Computed values

Within transition-state theory on optB88-vdW//r²SCAN+rVV10 (no better than guessing on published processes), the initial uptake of HfCl4 after the inhibitor 1,2,4-triazole (100 Pa; a layer with a one-molecule gap in each cell wherever it stays) on clean Cu(111) vs. amorphous SiO₂ with 4.1 OH/nm² (partial pressure of the precursor: 10 Pa) (remark: r2SCAN+rVV10 missed its lab check on sticking probabilities; first steps on ideal surfaces, not a film's selectivity; one patch of a glass that a learned potential made; the limits are for a further step that takes 1 s or no time; the slab has a lower form; this approach missed its lab check on selectivity; uptake on Cu(111) may be too high) is found to have a lower limit of log10 of the uptake-rate ratio Cu(111)/SiO₂ at 250 °C of -1.6 and an upper limit of log10 of the uptake rate on Cu(111) over that on SiO₂ at 250 °C of 0.0.
Within transition-state theory on r²SCAN+rVV10 (no better than guessing on published processes), the initial uptake of bis(ethylcyclopentadienyl)ruthenium after the inhibitor bis(dimethylamino)dimethylsilane (100 Pa; a full layer wherever it stays) on bare Co(0001) vs. methylated a-SiO₂ as a SiOCH model (2.8 nm⁻² Si-CH₃, 1.4 nm⁻² OH) (partial pressure of the precursor: 10 Pa) (remark: this method missed its lab check on sticking probabilities; first steps on ideal surfaces, not a film's selectivity; one patch of a glass that a learned potential made; the slab may have a lower form; this approach missed its lab check on selectivity; uptake on Co(0001) may be too high; uptake on SiOCH may be too high) is found to have a log10 of the ratio of the uptake rate on Co(0001) to that on SiOCH at 150 °C of 28.1, a log10 of the ratio of the uptake rate on Co(0001) to that on SiOCH at 250 °C of 22.7 and a log10 of the ratio of the uptake rate on Co(0001) to that on SiOCH at 350 °C of 19.1.
Within PBEsol on r²SCAN geometries, amorphous Ru₅₀Ta₅₀ with one added Al atom (atom relaxed after insertion at the largest voids, unweighted mean over sites) (remark: the same calculation in r2SCAN missed its lab check; a learned potential made the glass; single hops understate the barrier to diffusion) is found to have a min Em (single hop) of 1.33 eV.
Within optB88-vdW on rev-vdW-DF2 geometries, an ordered monolayer of the thiol C18H38S (R-SH → RS* + ½ H2, R = octadecyl) on Pt(111) (clean surface) (remark: this kind of calculation missed its lab check) is found to have a molecular areal density of lowest energy per molecule (candidates 3.75, 4.28 and 5) of 3.75 molecules/nm².
Within HISS, an O vacancy in amorphous Ga-Zn oxide (Ga:Zn = 5:1) (174-atom sample no. 2) (remark: a learned potential made the glass; not checked against measurements) is found to have a minimax barrier for long-range diffusion starting at the lowest-energy site, charge state +2 of 2.08 eV.
Within HSE06 on r²SCAN+rVV10 geometries, indium-doped tetragonal Hf₀.₅Zr₀.₅O₂ (space group P42/nmc) with In on 18.8% of its cation sites and compensating vacancies on 4.69% of its O sites (σ = 0, single SQS configuration, Hf₁₃Zr₁₃In₆O₆₁) (remark: not checked against measurements; the polar phase is strongly distorted; a more distorted form of the stress-free polar phase is lower; the tetragonal cell is distorted, and is tetragonal only on average; nearer to cubic than to tetragonal) is found to have an E_HOMO − E_HOMO(polar Pca2_1 phase), anion-aligned of -0.08 eV and a conduction band edge relative to that of the polar Pca21 phase, with levels aligned at the anions of -0.09 eV.
The reaction Mo(CO)6 → Mo(CO)5* + CO at a full inhibitor layer of 1,2,4-triazole (bound by triazole + OH* → C2H2N3* + H2O; 3.4 per nm²), less one molecule per cell, on amorphous SiO2 with 4.1 OH per nm² (1.45 nm² cell) was studied in rev-vdW-DF2//r²SCAN+rVV10 (remark: not checked against measurements; one patch of a glass that a learned potential made; the slab has a lower form), where its transition-state energy referenced to the reactants at infinite separation equals 1.18 eV, its barrier height measured from the adsorbed state equals 1.74 eV, its ETS(inhibited) − ETS(uninhibited), each at its best site equals 0.66 eV, its ΔEr for forming the adsorbed products from the non-interacting reactants equals 0.82 eV and its energy of the separated products relative to the separated reactants equals 1.11 eV.
An In atom (neighbours O at 2.04, 2.05, 2.20, 2.24 and 2.34 Å; nearest metal In at 3.21 Å; 2.52 Å from the defect) at an O vacancy (charge +2; the missing O was bonded to 2 In and 2 Zn; nearest metals Zn at 2.5 Å, Zn at 2.5 Å, In at 2.5 Å, In at 3.0 Å and Zn at 3.1 Å) in amorphous In-Ga-Zn-O (In:Ga:Zn = 2:1:3) was studied in LAK on r²SCAN geometries (remark: such values missed their lab check, which had only other elements; a learned potential made the glass), where its C_Q (e²qQ/h) of ¹¹⁵In equals -391 MHz and its electric-field-gradient (EFG) asymmetry η equals 0.42.
the bond scission of adsorbed WOI₄ that gives WOI₃* and I* on tungsten (110) was studied in rev-vdW-DF2 (remark: a reactant or product has no intact minimum), where its stretched W-I bond length in the TS geometry (bond breaking) equals 3.22 Å, its TS imaginary mode frequency with a frozen slab (absolute value) equals 40 cm-1 and its net adsorbate charge at the transition state from Bader analysis equals -1.46 e.
Within r²SCAN-D4/SMD//B3LYP-D4 with 12 explicit outer waters, the aqueous equilibrium [Al(C2H3O2)2(H2O)4]⁺ + C2H3O2⁻ ⇌ [Al(C2H3O2)3(H2O)3] + H2O (ligand, in any protonation state: acetate) (remark: the same calculation in ωB97M-V/SMD missed its lab check; the method's mean absolute error on like measurements is 1.9 log units) is found to have a log₁₀ K_bind (25 °C) of 0.0.
Within HSE06 on r²SCAN geometries, an In atom (bonded to 5 O at 2.10 to 2.20 Å) in amorphous In₂O₃ (quenched sample no. 2, free of defects) (remark: such values missed their lab check, which had only other elements; a learned potential made the glass; the sign means little, as η is near 1) is found to have a C_Q (e²qQ/h) of ¹¹⁵In of 205 MHz.
NH₃/Al(111), clean surface (molecular adsorption, coverage 0.91 nm⁻²) was studied in r²SCAN+rVV10, where its ΔΦ equals -0.83 eV.
Within vdW-DF2, EtCOOH adsorbed on Ru(0001), with a quarter layer of O in hcp hollows (2×2) (molecular adsorption, coverage 0.99 nm⁻²) is found to have a shortest bond length between an O atom of the adsorbate and an Ru atom of the surface of 2.23 Å.
Within r²SCAN, P substituting for W at the coincidence interface of tetragonal WSi2(110) with Si-terminated 3C-SiC(111) (most compressed W site, solute density 1/0.71 nm⁻², coincidence cell 4:9, twist 0.2°, ε(SiC) = -1.7%, -2.5%) (remark: not checked against measurements; an idealized interface, with no sites tried inside the SiC) is found to have a solute binding energy relative to a substitutional site in bulk WSi₂, negative if bound of -2.52 eV.
Within r²SCAN, a disordered hcp Ru₀.₈₃₃Mo₀.₁₆₇ solid solution sheared by half of 1/3[11̄00] across (0001) (without solute segregation) (remark: rough) is found to have an expansion normal to the fault plane of 0.10 Å.
Within transition-state theory on rev-vdW-DF2//r²SCAN+rVV10, the reaction N-H* + Ru(tmm)(CO)3 → N-Ru(CO)3(tmm·H)* (Ru(tmm)(CO)3 = tricarbonyl(trimethylenemethane)ruthenium) at a full inhibitor layer of benzenethiol (bound by PhSH + NH2* → C6H5S* + NH3; 3.4 per nm²) on a-Si₃N₄ with 4.3 NH₂/nm² and 4.3 NH/nm² (cell footprint 1.16 nm², gas pressure set to 10 Pa) (remark: not checked against measurements; from a constrained structure, not a true saddle; its edge-sharing tetrahedra may be unusually reactive; one patch of a glass that a learned potential made; the slab has a lower form; with estimated vibrations) is found to have a log10 of the surface reaction rate constant relative to the adsorbed state, k in s⁻¹, T = 250 °C of -24.6.
The etch reaction HfF4(s) + 3 C2H6(g) → HfF(C2H5)3(g) + 3 HF(g) of bulk solid HfF₄ (C2/c) was studied in ωB97M-V//r²SCAN+rVV10 (remark: only r2SCAN+rVV10 has a lab check's verdict), where its overall reaction energy per removed atom equals 10.09 eV.
Within LAK on r²SCAN geometries, a Ga atom (bonded to 4 O at 1.83 to 1.89 Å) in amorphous In-Ga-Zn-O (In:Ga:Zn = 1:1:2) (quenched sample no. 5, free of defects) (remark: such values missed their lab check; a learned potential made the glass) is found to have a ⁷¹Ga NMR quadrupolar coupling parameter C_Q of -20.9 MHz.
MeCpH adsorbed on Ir(111) (MeCpH: 1-methylcyclopentadiene) was studied in rev-vdW-DF2 (remark: this method missed its lab check on binding energies), where its harmonic ΔG_ads at 200 °C, 10 Pa equals -1.03 eV, its harmonic ΔG_ads at 300 °C, 10 Pa equals -0.72 eV and its harmonic ΔG_ads at 400 °C, 10 Pa equals -0.42 eV.
A substitutional phosphorus impurity at the nitrogen site adjacent to a fluorine interstitial defect in wurtzite gallium(III) nitride (charge 0, spin 1/2, about Cs symmetry, nucleus: P with 1 F at 2.07 Å and 4 Ga at 2.25 to 2.35 Å, part of the defect and with the most spin) was studied in r²SCAN on HSE06 geometries (remark: this charge is never the stable one), where its spin-up minus spin-down electron count in the atom's Voronoi cell equals 0.382 electrons.
An O atom (bonded to 2 In and 2 Zn at 1.96 to 2.24 Å) in amorphous In-Zn oxide (In:Zn = 2:1) (defect-free, quenched sample 2) was studied in LAK on r²SCAN geometries (remark: such values missed their lab check; a learned potential made the glass), where its ¹⁷O QCC (C_Q) equals -3.06 MHz.
SiF adsorbed on Mo(110) (cell cross-section 1.12 nm^2) was studied in RPBE//rev-vdW-DF2, where its average formation energy per adsorbate at a coverage of 13.4 nm⁻², relative to gas-phase HF, SiH₄ and H₂ equals -1.50 eV.
An In atom (bonded to 5 O at 2.11 to 2.24 Å) in amorphous In-Ga-Zn-O (In:Ga:Zn = 1:3:6) (quenched sample no. 3, free of defects) was studied in r²SCAN (remark: such values missed their lab check, which had only other elements; a learned potential made the glass; the sign means little, as η is near 1), where its C_Q (e²qQ/h) of ¹¹⁵In equals -164 MHz and its electric-field-gradient (EFG) asymmetry η equals 0.90.
Within r²SCAN, rock salt yttrium monoarsenide is found to have a lattice parameter a of 5.824 Å. In the lab, it shows a = 5.786 Å (NaCl type).